1. the gas-phase reaction Mo(cyclo[CH2CHCHCHCHCHCH])(CO)2 + C6H5OH → MoH(cyclo[CH2CHCHCHCHCHCH])(OC6H5)(CO)2, second reactant: a molecular model of a phenolic hydroxyl; surface modeled: an oxidised carbon mask, or a resist: ωB97X-D3(BJ) first reactant's Hirshfeld charge on molybdenum 0.37 e, length of the reacting H–O bond in the second reactant 0.96 Å, MBO(H–O) for the reacting bond in the second reactant 0.96
2. gas-phase oxidative addition MoCp2 + SiH4 → MoH(SiH3)Cp2: ωB97X-D3(BJ) first reactant's Hirshfeld charge on molybdenum 0.36 e, length of the reacting Si–H bond in the second reactant 1.48 Å, MBO(Si–H) for the reacting bond in the second reactant 0.96, Hirshfeld charge of the silicon atom in the second reactant 0.29 e
3. homogeneous gas reaction in which MoCl4 oxidatively adds H2 to afford MoH2Cl4: ωB97X-D3(BJ) first reactant's Hirshfeld charge on molybdenum 0.61 e, H-H bond length (reacting bond, second reactant) 0.76 Å, H-H Mayer bond order (reacting bond, second reactant) 1.00
4. MoO2I2 + HCHO → Mo(HCOO)(OH)I2 (addition, gas phase): ωB97X-D3(BJ) first reactant's Hirshfeld charge on molybdenum 0.75 e, length of the reacting H–C bond in the second reactant 1.12 Å, MBO(H–C) for the reacting bond in the second reactant 0.94